crystal  symmetry  case  theory  remark  E_form [eV]
GaB4P4Sb  I-4  neutral P vacancy, 30-atom cell, from the pure elements  SevenNet-l3i5 (machine-learned potential)  -  3.44
In5AgY3  No. 157  In_Y^× defect, 27-atom cell, from the pure elements  r2SCAN  -  2.12
Ti4NiAgAl6  Imm2  neutral Al vacancy (site 2 of 6), 24-atom cell, from the pure elements  optB86b-vdW  doubtful: it includes the strain energy of another functional's geometry  2.16
Pb2Mg2S3Se  No. 6  Cu_i^× defect, 32-atom cell, from the pure elements  r2SCAN  -  1.96
Sn4AuPd3Ba2  No. 115  Au_Pd^× defect (4-fold site), 30-atom cell, from the pure elements  HSE06  doubtful: it includes the strain energy of another functional's geometry  0.47
InPt3La2Si4  No. 115  V_La^× defect, 30-atom cell, from the pure elements  HSE06  doubtful: it includes the strain energy of another functional's geometry  5.08
AlCuAg2Sc4  No. 166  Ag_Sc^× defect (8-fold site), 32-atom cell, from the pure elements  r²SCAN-L  doubtful: it includes the strain energy of another functional's geometry  0.85
In2Cu2Ni2TiHf  No. 115  Ti_Hf^× defect, 32-atom cell, from the pure elements  OFR2  doubtful: it includes the strain energy of another functional's geometry  0.33
Al2Cu2Pd2ZrHf  No. 115  Al_Cu^× defect, 32-atom cell, from the pure elements  PET-MAD-S 1.6 (machine-learned potential)  -  0.12
TaVC2  No. 99  Ta_V^× defect (site 3 of 3), 48-atom cell, from the pure elements  PBEsol  -  -0.41
Ga3BaSi  No. 107  Ba_i^× defect, 45-atom cell, from the pure elements  r2SCAN  doubtful  4.02
Ti4HfN4  No. 87  V_Ti^× defect, 36-atom cell, from the pure elements  PBEsol  -  3.72